Calculated properties

transition-state theory on rev-vdW-DF2//r2SCAN+rVV10 predicts that the reaction O-SbCl2* + Se(SiMe3)2 → O-SbCl(Se(SiMe3))* + SiMe3Cl (ligand swap with a co-reactant; following O-H* + SbCl3 → O-SbCl2* + HCl; the grafted Sb is bonded to one O of the surface) on silanol-terminated SiO2(101) in the α-cristobalite structure, αOH = 4.9 OH/nm² (single silanols only) (1.63 nm² slab cell) (remark: not checked against measurements; a higher saddle may lie on the way) has a log₁₀ of the first-order rate constant for reaction from the adsorbed state, in s⁻¹, at 100 °C of -3.5, a log₁₀ of the first-order rate constant for reaction from the adsorbed state, in s⁻¹, at 200 °C of -0.4, a log₁₀ of the first-order rate constant for reaction from the adsorbed state, in s⁻¹, at 300 °C of 1.7 and a log₁₀ of the first-order rate constant for reaction from the adsorbed state, in s⁻¹, at 400 °C of 3.2.